bismuth titanium aluminum oxide (Bi2TiAlO6) [P4/mmm, no. 123], at 1.5 GPa; PET-OMAD-S (machine-learned potential); volume 11.3 Å³/atom
BaTiO3 [Pm-3m], on the lattice of PbTiO3; GW (G0W0@PBE); computed minimum direct energy gap 3.279 eV; vs experiment: unstrained BaTiO3 (Pm-3m): band gap 3.41 eV (thermal gap from high-temperature equilibrium conductivity (above 600 C), conductivity minimum vs PO2)
ordered Sn0.25Si0.75 [P3m1, no. 156]; rSCAN; volume 23.5 Å³/atom
NiPtCo intermetallic [P3m1, no. 156]; PBE (remark: not the ground state; doubtful); computed Eg 0.00 eV
TaSiC2 [P3m1, no. 156]; PBE; ΔEf 0.07 eV atom⁻¹
vanadium aluminum antimonide (V6AlSb) [Pm-3, no. 200], on the lattice of Nb6AlSb; PBEsol; computed Eg 0.00 eV
B1 silicon carbide; optB86b-vdW; density of states within about 0.2 eV of the Fermi energy 0.146 states/eV per atom
tantalum tungsten nitride (Ta2WN3) [P-62m, no. 189]; PBE (remark: without LO-TO splitting); ω_max(Γ) 652 cm^-1
SnSi3O8 [C2], at 3 GPa; PBE0@PBE; computed minimum direct energy gap 6.054 eV
zirconium lead oxide (Zr2PbO3) [P-6m2, no. 187], at 3 GPa; PBE; density of states within about 0.2 eV of the Fermi energy 0.513 states/eV per atom
hexagonal Fe3Sn, spins ferromagnetic; PBE; ΔEf 0.03 eV atom⁻¹
SnReS4 [Imma]; PBE; ρ 5.187 g cm⁻³; average nearest-neighbor distance 2.422 Å; unit-cell parameter a 6.530 Å; b-axis length 7.823 Å; lattice parameter c 10.86 Å; average nearest-neighbor distance at the 6-coordinate Re site 2.394 Å
ordered Mo0.5W0.5N [P-3m1, no. 164]; r2SCAN; density of states within about 0.2 eV of the Fermi energy 0.440 states/eV per atom; mean Fermi velocity ⟨vF⟩ 7.388 10⁵ m/s
Sr2PtTeO6 [I4/m, no. 87], +0.75% biaxial strain in the (100) plane; PBE; volume 14.0 Å³/atom
potassium chromium fluoride (KCrF4) [Fd-3m, no. 227]; PBE+U; unit-cell parameter a 10.86 Å
rubidium vanadium oxide (RbV2O5) [Pmmn, no. 59]; SevenNet-l3i5 (machine-learned potential); lowest Γ-point phonon frequency excluding acoustic modes (imaginary reported as negative) -404.5 cm^-1